Calculated properties

Formula; Symmetry; System; Theory; Remark; Result
Hg0.886Mg0.114Te; F-43m, #216; randomly mixed alloy; r²SCAN+rVV10; -; "mean nearest neighbour distances (Hg–Te) 2.83 Å; mean nearest neighbour distances (Mg–Te) 2.79 Å"
Ca4Bi1.467Sb0.533O; I4/mmm, #139; randomly mixed alloy; r²SCAN+rVV10; -; "mean nearest neighbour distances (Ca–Bi) 3.31 Å; mean nearest neighbour distances (Ca–Sb) 3.28 Å"
ZnTe0.378Se0.622; F-43m, #216; randomly mixed alloy; r²SCAN+rVV10; -; "mean nearest neighbour distances (Zn–Te) 2.60 Å; mean nearest neighbour distances (Zn–Se) 2.46 Å"
Sc0.65In0.35NbO4; P2/c, #13; randomly mixed alloy; r2SCAN meta-GGA; -; "mean nearest neighbour distances (Sc–O) 2.12 Å; mean nearest neighbour distances (In–O) 2.17 Å"
Ir0.5Ti0.5O2; P42/mnm; random alloy; r2SCAN meta-GGA; Its Ir was calculated without spin, though such an ion may have a moment. In our three tests the state with spin was the lower, so these values may be a wrong state's; "mean nearest neighbour distances (Ir–O) 1.98 Å; mean nearest neighbour distances (Ti–O) 1.96 Å"
Al1.875Co0.125O3; R-3c, #167; randomly mixed alloy; r2SCAN meta-GGA; -; "mean nearest neighbour distances (Al–O) 1.91 Å; mean nearest neighbour distances (Co–O) 1.92 Å"
Mo0.25Ta0.75Se2; P63/mmc, #194; randomly mixed alloy; r²SCAN+rVV10; -; "mean nearest neighbour distances (Mo–Se) 2.56 Å; mean nearest neighbour distances (Ta–Se) 2.59 Å"
Cd0.25Mn0.75Se; P63mc; random alloy; r²SCAN+rVV10; -; "mean nearest neighbour distances (Cd–Se) 2.64 Å; mean nearest neighbour distances (Mn–Se) 2.52 Å"